Computed values

* Ca2S3Y (P-3m1): GGA-PBEsol volume per atom 21.4 Å3/atom
* AgO4PZn (I-4): SevenNet-0 (machine-learned potential) compression modulus 69 GPa
* AlGa2In2P5 (R3m): AM05 hole effective mass (harmonic mean over directions) 0.218 m_0
* SiC (P-6m2): HSE06 hybrid DFT computed bandgap energy 2.63 eV; vs lab value: SiC (4H, P63mc): band gap = 3.27 eV (298 K)
* AsMg2P3Si2 (C2): GGA-PBEsol transverse acoustic velocity vT in polycrystalline form 3.388 km s⁻¹, Debye temperature from elastic wave velocities 407.1 K
* AlLa2Y (P4mm): GGA-PBEsol density of states within about 0.2 eV of the Fermi energy 1.084 states/eV per atom, average vF 2.861 10⁵ m/s, isotropic shear modulus μ (Hill approximation) 22.12 GPa, VRH-averaged elastic modulus E 55.29 GPa, elastic stiffness c11 68.55 GPa, elastic stiffness c12 15.78 GPa
* Mg5Te6Zn (P-31m): WC (remark: doubtful: it includes the strain energy of another functional's geometry) MgTe–ZnTe mixing energy (P63/mmc endmembers as reference) 14.71 meV/atom
* Cu4ScTiZr6 (I4mm), (001) in-plane biaxial strain of -2.4%: HSE06 hybrid DFT computed bandgap energy 0.00 eV